Boltzmann equation in r²SCAN run on trigonal AlLaTeO6 (P312, trigonal), temperature: 300 finished: orientation-averaged phonon thermal conductivity at 300 K from r²SCAN Boltzmann transport calculations = 8.31 W/m-K, r2SCAN BTE phonon thermal conductivity κ_ph in the direction of poorest heat conduction at 300 K = 7.26 W/m-K, highest-to-lowest directional ratio of lattice thermal conductivity κ_l at 300 K obtained by solving the BTE with r2SCAN force constants = 1.22, mean phonon Γ/ω at 300 K (r2SCAN BTE) = 1.13 %, off-diagonal share of the lattice thermal conductivity at 300 K from r2SCAN Boltzmann transport = 2.21 %
Boltzmann equation in r²SCAN+D4 run on trigonal YTmO2BrCl (P3m1, trigonal), temperature: 300 finished: orientation-averaged phonon thermal conductivity at 300 K from r²SCAN Boltzmann transport calculations = 11.81 W/m-K, r2SCAN+vdW average phonon linewidth-to-frequency ratio at 300 K = 1.1 %, off-diagonal share of the lattice thermal conductivity at 300 K from r2SCAN Boltzmann transport = 1.00 %
Boltzmann equation in r²SCAN run on tetragonal HgK2GeTe4 (I-42m, tetragonal), temperature: 300 finished: orientation-averaged phonon thermal conductivity at 300 K from r²SCAN Boltzmann transport calculations = 0.59 W/m-K, r2SCAN BTE phonon thermal conductivity κ_ph in the direction of poorest heat conduction at 300 K = 0.41 W/m-K, highest-to-lowest directional ratio of lattice thermal conductivity κ_l at 300 K obtained by solving the BTE with r2SCAN force constants = 2.34, mode-averaged phonon linewidth normalized by frequency at 300 K with the r2SCAN meta-GGA = 6.0 %, off-diagonal share of κ_lat at 300 K with the r2SCAN meta-GGA = 16 %
Boltzmann equation in r²SCAN run on monoclinic lutetium copper tantalum oxide (LuCu6Ta7O22) (C2, monoclinic), temperature: 300 finished: orientation-averaged phonon thermal conductivity at 300 K from r²SCAN Boltzmann transport calculations = 2.01 W/m-K, r2SCAN BTE phonon thermal conductivity κ_ph in the direction of poorest heat conduction at 300 K = 1.90 W/m-K, highest-to-lowest directional ratio of lattice thermal conductivity κ_l at 300 K obtained by solving the BTE with r2SCAN force constants = 1.16, mean phonon Γ/ω at 300 K (r2SCAN BTE) = 3.02 %, off-diagonal share of the lattice thermal conductivity at 300 K from r2SCAN Boltzmann transport = 37.10 %
Boltzmann equation in r²SCAN run on tetragonal zinc beryllium oxide (ZnBeO2) (I-42d, tetragonal), temperature: 300 finished: orientation-averaged phonon thermal conductivity at 300 K from r²SCAN Boltzmann transport calculations = 26.65 W/m-K, r2SCAN phonon thermal conductivity κ_ph in the direction of poorest heat conduction at 300 K = 23.5 W/m-K, highest-to-lowest directional ratio of lattice thermal conductivity κ_l at 300 K obtained by solving the BTE with r2SCAN force constants = 1.20, mean phonon Γ/ω at 300 K (r2SCAN BTE) = 0.89 %, off-diagonal share of the lattice thermal conductivity at 300 K from r2SCAN Boltzmann transport = 1.14 %
Boltzmann equation in r²SCAN+rVV10 run on monoclinic hafnium selenide (HfSe3) (P21/m, monoclinic), temperature: 300 finished: orientation-averaged phonon thermal conductivity at 300 K from r²SCAN Boltzmann transport calculations = 4.61 W/m-K, lattice thermal conductivity along the least conductive direction at 300 K (dispersion-corrected r2SCAN) = 0.88 W/m-K, highest-to-lowest directional ratio of lattice thermal conductivity κ_l at 300 K obtained by solving the BTE with r2SCAN force constants = 9.63, r2SCAN+vdW average phonon linewidth-to-frequency ratio at 300 K = 2.1 %, off-diagonal share of the lattice thermal conductivity at 300 K from r2SCAN Boltzmann transport = 2.00 %
Boltzmann equation in r²SCAN+rVV10 run on tetragonal magnesium zinc sulfide (MgZn4S5) (I-4, tetragonal), temperature: 300 finished: orientation-averaged phonon thermal conductivity at 300 K from r²SCAN Boltzmann transport calculations = 21.29 W/m-K, lattice thermal conductivity along the least conductive direction at 300 K (dispersion-corrected r2SCAN) = 20.5 W/m-K, highest-to-lowest directional ratio of lattice thermal conductivity κ_l at 300 K obtained by solving the BTE with r2SCAN force constants = 1.06, mean phonon Γ/ω at 300 K (r2SCAN BTE) = 1.46 %, off-diagonal share of the lattice thermal conductivity at 300 K from r2SCAN Boltzmann transport = 0.78 %
Boltzmann equation in r²SCAN run on orthorhombic cesium niobium tungsten telluride (CsNbWTe4) (Pbcm, orthorhombic), temperature: 300 finished: orientation-averaged phonon thermal conductivity at 300 K from r²SCAN Boltzmann transport calculations = 1.92 W/m-K, r2SCAN BTE phonon thermal conductivity κ_ph in the direction of poorest heat conduction at 300 K = 0.50 W/m-K, highest-to-lowest directional ratio of lattice thermal conductivity κ_l at 300 K obtained by solving the BTE with r2SCAN force constants = 5.30, mean phonon Γ/ω at 300 K (r2SCAN BTE) = 0.97 %, off-diagonal share of the lattice thermal conductivity at 300 K from r2SCAN Boltzmann transport = 3.09 %
Boltzmann equation in r²SCAN run on tetragonal magnesium zinc arsenide (MgZn2As2) (P42/nmc, tetragonal) finished: orientation-averaged phonon thermal conductivity at 300 K from r²SCAN Boltzmann transport calculations = 1.76 W/m-K, r2SCAN BTE phonon thermal conductivity κ_ph in the direction of poorest heat conduction at 300 K = 1.69 W/m-K, highest-to-lowest directional ratio of lattice thermal conductivity κ_l at 300 K obtained by solving the BTE with r2SCAN force constants = 1.06, mean phonon Γ/ω at 300 K (r2SCAN BTE) = 4.34 %, off-diagonal share of the lattice thermal conductivity at 300 K from r2SCAN Boltzmann transport = 19.30 %
Boltzmann equation in r²SCAN+rVV10 run on tetragonal magnesium titanium nitride (MgTiN2) (I-42d, tetragonal), temperature: 300 finished: orientation-averaged phonon thermal conductivity at 300 K from r²SCAN Boltzmann transport calculations = 62.87 W/m-K, lattice thermal conductivity along the least conductive direction at 300 K (dispersion-corrected r2SCAN) = 60.1 W/m-K, highest-to-lowest directional ratio of lattice thermal conductivity κ_l at 300 K obtained by solving the BTE with r2SCAN force constants = 1.14, mean phonon Γ/ω at 300 K (r2SCAN BTE) = 0.38 %, off-diagonal share of the lattice thermal conductivity at 300 K from r2SCAN Boltzmann transport = 0.93 %
Boltzmann equation in r²SCAN run on ScAlO3 (R3m), temperature: 300, grain: 1 finished: orientation-averaged phonon thermal conductivity at 300 K from r²SCAN Boltzmann transport calculations = 21.16 W/m-K, r2SCAN BTE phonon thermal conductivity κ_ph in the direction of poorest heat conduction at 300 K = 18.55 W/m-K, highest-to-lowest directional ratio of lattice thermal conductivity κ_l at 300 K obtained by solving the BTE with r2SCAN force constants = 1.21, mean phonon Γ/ω at 300 K (r2SCAN BTE) = 1.50 %, off-diagonal share of the lattice thermal conductivity at 300 K from r2SCAN Boltzmann transport = 1.00 %, isotropically averaged lattice contribution to the thermal conductivity at 300 K for a crystallite size of 1 nm (Boltzmann equation, r2SCAN functional) = 1.64 W/m-K
Boltzmann equation in r²SCAN run on monoclinic Ta2Dy2Pb3SrO12 (P21, monoclinic), temperature: 300 finished: orientation-averaged phonon thermal conductivity at 300 K from r²SCAN Boltzmann transport calculations = 1.26 W/m-K, r2SCAN BTE phonon thermal conductivity κ_ph in the direction of poorest heat conduction at 300 K = 1.19 W/m-K, highest-to-lowest directional ratio of lattice thermal conductivity κ_l at 300 K obtained by solving the BTE with r2SCAN force constants = 1.17, mode-averaged phonon linewidth normalized by frequency at 300 K with the r2SCAN meta-GGA = 4.8 %, off-diagonal share of κ_lat at 300 K with the r2SCAN meta-GGA = 46 %
Boltzmann equation in r²SCAN run on Be2SiO4 (I-42d), temperature: 300 finished: orientation-averaged phonon thermal conductivity at 300 K from r²SCAN Boltzmann transport calculations = 85.18 W/m-K, r2SCAN BTE phonon thermal conductivity κ_ph in the direction of poorest heat conduction at 300 K = 84.30 W/m-K, highest-to-lowest directional ratio of lattice thermal conductivity κ_l at 300 K obtained by solving the BTE with r2SCAN force constants = 1.02, mean phonon Γ/ω at 300 K (r2SCAN BTE) = 0.31 %, off-diagonal share of the lattice thermal conductivity at 300 K from r2SCAN Boltzmann transport = 0.72 %
Boltzmann equation in r²SCAN run on Ag2MgGeTe4 (I-42m), temperature: 300 finished: orientation-averaged phonon thermal conductivity at 300 K from r²SCAN Boltzmann transport calculations = 1.10 W/m-K, r2SCAN BTE phonon thermal conductivity κ_ph in the direction of poorest heat conduction at 300 K = 0.84 W/m-K, highest-to-lowest directional ratio of lattice thermal conductivity κ_l at 300 K obtained by solving the BTE with r2SCAN force constants = 1.45, mode-averaged phonon linewidth normalized by frequency at 300 K with the r2SCAN meta-GGA = 4.3 %, off-diagonal share of the lattice thermal conductivity at 300 K from r2SCAN Boltzmann transport = 9.00 %
Boltzmann equation in r²SCAN+rVV10 run on Cu3VTeS3 (R3m), temperature: 300, grain: 50 finished: orientation-averaged phonon thermal conductivity at 300 K from r²SCAN Boltzmann transport calculations = 9.25 W/m-K, r2SCAN BTE phonon thermal conductivity κ_ph in the direction of poorest heat conduction at 300 K = 9.15 W/m-K, highest-to-lowest directional ratio of lattice thermal conductivity κ_l at 300 K obtained by solving the BTE with r2SCAN force constants = 1.03, mean phonon Γ/ω at 300 K (r2SCAN BTE) = 1.30 %, off-diagonal share of the lattice thermal conductivity at 300 K from r2SCAN Boltzmann transport = 0.57 %, orientationally averaged lattice contribution to the thermal conductivity for a crystallite size of 50 nm at 300 K (vdW-corrected r2SCAN) = 2.9 W/m-K
Boltzmann equation in r²SCAN run on monoclinic Cu2SiTe3 (Cc, monoclinic), temperature: 300 finished: orientation-averaged phonon thermal conductivity at 300 K from r²SCAN Boltzmann transport calculations = 6.38 W/m-K, r2SCAN BTE phonon thermal conductivity κ_ph in the direction of poorest heat conduction at 300 K = 6.18 W/m-K, highest-to-lowest directional ratio of lattice thermal conductivity κ_l at 300 K obtained by solving the BTE with r2SCAN force constants = 1.09, mean phonon Γ/ω at 300 K (r2SCAN BTE) = 1.31 %